Within rev-vdW-DF2, Mo(HBr)NBr adsorbed on the Mo/N-terminated (001) surface of β-Mo$_{2}$N (remark: some starts fell apart, so it may be short-lived) is found to have a net Bader charge on the adsorbate of -0.82 e, a work function change on adsorption (one adsorbate per 1.08 nm²) of -0.32 eV and a highest harmonic wavenumber of the adsorbate of 2047 cm-1.
Within RPBE, Cl substituting for Co at the coincidence interface of B20 CoSi(001) with Ta-terminated WC-type TaN(0001) (1.54 nm² of interface per solute atom, surface cell ratio 8:21, relative rotation 0°, residual TaN strain -0.5% / -1.5%) (remark: the same calculation in r2SCAN missed its lab check; an idealized interface, with no sites tried inside the TaN; the interface was relaxed in a higher electronic state; the host has moments that may be an artifact; the conductor would break within itself first) is found to have a Rice-Wang change in the work of separation per solute atom (negative if embrittling) (solute on the CoSi fracture surface) of -4.51 eV.
The H–Sn complex ($\mathrm{H_{i}}$–$\mathrm{Sn_{Hf}}$) in monoclinic HfO$_{2}$ (charge 0, spin 1/2, about C1 symmetry, nucleus: O with 3 Hf at 2.12 to 2.20 Å and 1 Sn at 2.24 Å, 2.24 Å from the atom with the most spin) was studied in HSE06 (remark: this charge is never the stable one), where its isotropic ¹⁷O hyperfine coupling a equals -106 MHz, its axial ¹⁷O hyperfine coupling b (A∥ = a + 2b) equals -13.1 MHz, its quadrupole coupling eQVzz/h of ¹⁷O equals -1.09 MHz, its field-gradient asymmetry η equals 0.33, its net spin on the atom (in its Voronoi cell) equals 0.097 electrons and its net s spin on the atom (in its PAW sphere) equals 0.012 electrons.
Within rev-vdW-DF2//r²SCAN+rVV10, the removal of one surface atom as TiCl4(g) on TiN(100) surface carrying 5.6 adsorbed chlorine atoms per nm², with no adsorbates beforehand (in-plane supercell area: 0.71 nm2) (remark: not checked against measurements; an upper bound) is found to have a removal energy (at the easiest site found, with any ligands taken from the surface) of 4.73 eV.
Within r2SCAN, an extra C atom in amorphous WSi2 (in one cell, at the highest saddle of the easiest endless path, with nearby atoms Si 1.84, W 1.97, W 2.18, W 2.45 Å away) (remark: a learned potential made the glass; no mode is imaginary here, as the unstable one also moves the host) is found to have a vibrational frequency of C in the fixed host (lowest of three modes) of 250 cm⁻¹, a vibrational frequency of C in the fixed host (middle of three modes) of 423 cm⁻¹ and a vibrational frequency of C in the fixed host (highest of three modes) of 853 cm⁻¹.
Within rev-vdW-DF2, surface decomposition of CH$_{3}$CH$_{2}$CH$_{2}$* to CH$_{3}$CHCH$_{2}$* + H* on the Si termination of NiSi$_{2}$(111) (remark: this method missed its lab check) is found to have an activation barrier from the adsorbed reactant of 1.54 eV.
an anatase cell of 8 TiO$_{2}$ units with 1 of its titanium atoms replaced by zirconium (monodomain P-42m phase under 0% (001) epitaxial strain, ideal anatase axes chosen so that a ≤ b, 0 K, lattice vectors fixed) was studied in PBEsol (remark: the same calculation in r2SCAN+rVV10 missed its lab check), where its permittivity between fields of ±1 MV/cm (normal to the film) equals 27.2, its polarization induced by 1 MV/cm (normal to the film) equals 2.32 μC/cm² and its energy density stored at 1 MV/cm (normal to the film) equals 1.15 J/cm³.
A vacancy of Zn in wurtzite ZnO (P63mc) (charge +1, spin 3/2, about C3v symmetry, nucleus: O with 3 Zn at 2.00 to 2.01 Å, with the most spin, mean of 3 alike) was studied in DD-PBE0 on HSE06 geometries, where its isotropic ¹⁷O hyperfine coupling a equals -16.9 MHz, its axial ¹⁷O hyperfine coupling b (A∥ = a + 2b) equals -40.6 MHz, its quadrupole coupling eQVzz/h of ¹⁷O equals -12.8 MHz and its net spin on the atom (in its Voronoi cell) equals 0.829 electrons.